Computed values

r2SCAN meta-GGA run on a-InGaZnO4 cooled at a rate of 270 × 10¹² K/s, O atom (bonded to 2 In and 1 Ga; 3.80 Å from the defect) at an O vacancy (charge 0; the missing O was bonded to 2 In and 1 Ga; nearest metals In at 1.7 Å, In at 1.8 Å, Ga at 2.4 Å, Ga at 3.5 Å and In at 3.7 Å) (remark: not checked against measurements; a learned potential made the glass; includes a lasting rearrangement of the glass; with the core hole its sign may differ) finished: O 1s binding energy shift in the initial-state approximation, relative to the O mean in the pristine film = -0.53 eV, defect-induced initial-state shift in the O 1s binding energy of the same atom = 0.43 eV
r2SCAN meta-GGA run on amorphous InGaZnO_x (In/Ga/Zn molar ratio 1/3/6), O atom (bonded to 2 In and 2 Zn; 3.18 Å from the defect) at interstitial H (charge -1; as a hydroxyl; nearest metals Zn at 2.4 Å, Zn at 2.4 Å, Zn at 2.6 Å, Zn at 2.7 Å and In at 2.7 Å) (remark: not checked against measurements; a learned potential made the glass; it may ionize in a larger cell; metals trap two of the electrons, and in HSE06 such forms are almost never as stable as charge +1; without the cell's charged background, about 0.2 eV higher per unit of positive charge; with the core hole its sign may differ) finished: O 1s binding energy shift in the initial-state approximation, relative to the O mean in the pristine film = -0.21 eV, defect-induced initial-state shift in the O 1s binding energy of the same atom = -0.14 eV
r2SCAN meta-GGA run on amorphous In-Ga-Zn oxide (In:Ga:Zn = 2:2:1), O atom (neighbours Ga at 1.80 Å (which has 4 O), Zn at 2.06 Å (5 O), In at 2.09 Å (6 O)), defect-free, quenched sample 4 (remark: not checked against measurements; a learned potential made the glass) finished: O 1s binding energy shift in the initial-state approximation, relative to the O mean in the pristine film = -0.80 eV
r2SCAN meta-GGA run on amorphous InGaZnO_x (In/Ga/Zn molar ratio 5/1/6), O atom (neighbours Zn at 1.99 Å (which has 4 O), In at 2.12 Å (5 O), In at 2.16 Å (5 O)), defect-free, quenched sample 2 (remark: not checked against measurements; a learned potential made the glass) finished: O 1s binding energy shift in the initial-state approximation, relative to the O mean in the pristine film = -0.34 eV
r2SCAN meta-GGA run on amorphous ternary oxide containing gallium and zinc in a mole ratio of 1 to 1, O atom (bonded to 3 Ga; 2.50 Å from the defect) at interstitial H (charge -1; as H on metal; nearest metals Zn at 1.6 Å, Zn at 1.9 Å, Ga at 2.2 Å, Ga at 3.0 Å and Ga at 3.1 Å) (remark: not checked against measurements; a learned potential made the glass; usually not the lowest form at this charge; without the cell's charged background, about 0.2 eV higher per unit of positive charge; with the core hole its sign may differ) finished: O 1s binding energy shift in the initial-state approximation, relative to the O mean in the pristine film = 0.71 eV, defect-induced initial-state shift in the O 1s binding energy of the same atom = -0.16 eV